Computed values

compound & space group & case & theory & principal ¹⁷O hyperfine value (smallest in size) [MHz] & principal ¹⁷O hyperfine value (middle in size) [MHz] & principal ¹⁷O hyperfine value (largest in size) [MHz] & core-polarization part of the isotropic ¹⁷O hyperfine coupling [MHz] \\
\hline
m-hafnium oxide & - & defect pair of S incorporated on the O sublattice and W incorporated on the Hf sublattice, charge 0, spin 1, on the O site with 3 Hf at a mean 2.08 Å, about C1 symmetry, nucleus: O with 1 W at 2.10 Å and 3 Hf at 2.13 to 2.25 Å, 2.1 Å from the atom with the most spin & HSE06 hybrid DFT & -1.19 & 3.11 & -7.10 & 2.35 \\
alpha-alumina & R-3c & defect pair of Si incorporated on the Al sublattice and Zn incorporated on the Al sublattice, charge +1, spin 1/2, about C1 symmetry, nucleus: O with 4 Al at 1.85 to 1.99 Å, 5.92 Å from the atom with the most spin & HSE06 hybrid DFT & 0.34 & 0.39 & -12.4 & 3.47 \\